Simulation summary

Task: estimate the EV93 result for Al4Y5La (space group P4/mmm, No. 123).
Answer: density of states within about 0.4 eV of the Fermi level 0.701 states/eV per atom

Task: estimate the PBEsol result for the (101) surface of Ti5In4Al (space group P4/mmm) (8.7 Å film).
Answer: density of states within about 0.2 eV of the Fermi level 1.065 states/eV per atom

Q: What does HISS give for Ga2Ta3Zr(110) (space group Fmm2, No. 42) (t_film = 6.7 Å)?
A: The work function is 4.02 eV.

Q: What does r2SCAN give for the (001) surface of PtSbAs (space group P21/c) (9.4 Å film)?
A: The surface energy is 0.84 J/m2.

Q: What does MGGAC give for Zr3HfN4 (space group C2/m, No. 12)?
A: The density of states within about 0.4 eV of the Fermi level is 0.310 states/eV per atom.

Task: estimate the r2SCAN result for TlNa2As (space group P21/m, No. 11).
Answer: volume 25.9 Å³/atom

Q: What does r2SCAN+SOC give for neutral antisite Ga on the Hf sublattice (Ga_Hf) in Ga5MoHf2 (space group I4/mmm, No. 139) (32-atom supercell)?
A: The density of states within about 0.4 eV of the Fermi level is 0.435 states/eV per atom.

Q: What does r2SCAN+D3(BJ) give for Ca4H2F2BrCl3 (space group Fmm2, No. 42)?
A: The density is 3.095 g/cm³, the mean distance to the nearest neighbour is 2.520 Å, the lattice constant a is 7.658 Å, the lattice constant b is 7.671 Å, the lattice constant c is 14.12 Å and the mean distance from Br to its 8 nearest neighbours is 3.088 Å.